DFT results

[r2SCAN] tetragonal Zr4Pd2BiSb5 (I-42m): formation energy = -0.61 eV per atom
[PBEsol+D3(BJ)] β-Ca3N2 (remark: doubtful: it includes the strain energy of another functional's geometry): formation energy = -1.02 eV per atom [experimental value: Ca3N2 (Ia-3): formation enthalpy -103.2 kcal/mol]
[optB86b-vdW] orthorhombic MoPt2Si3 (Pmc21) (remark: doubtful: it includes the strain energy of another functional's geometry): formation energy = -0.61 eV per atom
[TPSS] trigonal SrCa2O3 (P-3m1) (remark: doubtful: it includes the strain energy of another functional's geometry): formation energy = -2.93 eV per atom
[PET-OMAD-S (machine-learned potential)] D019 MoIr3: formation energy = -0.34 eV per atom
[rVV10] monoclinic Ti2Pt2S3Se5 (Pm): formation energy = -0.77 eV per atom
[HSE06] orthorhombic Ta3NbV6Si6 (Amm2): formation energy = -0.71 eV per atom
[PET-OMat-S (machine-learned potential)] rhombohedral Sb3Se4 (R-3m), 2D form, 1-layer slab (remark: doubtful: it includes the strain energy of another functional's geometry): formation energy = -0.19 eV per atom
[r2SCAN] In2GeSTe2 (P3m1): formation energy = -0.27 eV per atom
[PBEsol] PrAu2Si2 (I4/mmm): formation energy = -0.65 eV per atom
[HSE06] CsKLi2TiSe4 (P2): formation energy = -1.43 eV per atom
[PET-OMat-S (machine-learned potential)] Y6FeSn2 (P-62m): formation energy = -0.42 eV per atom
[HSE06] monoclinic Pd3Zn2O8 (C2/m): formation energy = -0.67 eV per atom
[r2SCAN+D3(BJ)-ATM] rhombohedral Ga3Al4N7 (R-3m): formation energy = -0.95 eV per atom
[PET-OMAD-S (machine-learned potential)] monoclinic In3GaSb4Se4Te8 (Pm) (remark: doubtful: it includes the strain energy of another functional's geometry): formation energy = -0.22 eV per atom
[vdW-DF-cx] SrNi4P2 (P42/mnm) (remark: doubtful: it includes the strain energy of another functional's geometry): formation energy = -0.64 eV per atom
[LDA] orthorhombic BaSrPd2Pb6 (Amm2) (remark: doubtful: it includes the strain energy of another functional's geometry): formation energy = -0.45 eV per atom
[r2SCAN+D3(BJ)-ATM] Hf4ZrSe8Te2 (Cm) (remark: doubtful: it includes the strain energy of another functional's geometry): formation energy = -1.44 eV per atom
[HSE06] monoclinic BaPd8P2 (C2/m) (remark: doubtful: it includes the strain energy of another functional's geometry): formation energy = -0.71 eV per atom
[r2SCAN+SOC] cubic LaPdSi (P213): formation energy = -0.98 eV per atom
[PBEsol] monoclinic CsVP2S7 (C2): formation energy = -0.64 eV per atom
[LDA] Ge2S3Se (Cm): formation energy = -0.32 eV per atom
[r2SCAN+SOC] trigonal In4GaAlSb6 (P3m1): formation energy = -0.23 eV per atom
[r2SCAN] rhombohedral SrAu6Si (R-3m): formation energy = -0.33 eV per atom